Calculated properties

| Compound | System | Functional | Remark | Result |
|---|---|---|---|---|
| clean 2×1 two-atomic-layer Ge film on Si(001) | reaction GeH4(g) → GeH3* + H* (dissociative adsorption) at the two atoms of one dimer (bare Ge and bare Ge), A = 2.36 nm² per surface cell | transition-state theory on rev-vdW-DF2//r2SCAN+rVV10 | r2SCAN+rVV10 missed its lab check on barriers | log10 k (s⁻¹) for barrier crossing from the adsorbed state, 800 °C 8.8 |
| Nb(110) + 3.3 Cl nm⁻² (terrace) | etch step *NbO + *Cl → NbOCl(g) (the Nb is an adatom, and takes Cl from the terrace), surface area of 1.23 nm² per cell | transition-state theory on rev-vdW-DF2//r2SCAN+rVV10 | not checked against measurements; its electronic state is in doubt; the products lie above the transition state | log10 of the rate coefficient for barrier crossing in s⁻¹ at 25 °C 4.8; log10 of the rate coefficient for barrier crossing in s⁻¹ at 250 °C 8.3; log10 of the rate coefficient for barrier crossing in s⁻¹ at 600 °C 10.1 |